According to PBE+D3(BJ), MgCd2Zn3O6 (space group P3m1) (+2% biaxial strain in the (0001) plane, other dimensions held) has a theoretical E_g^dir of 0.296 eV.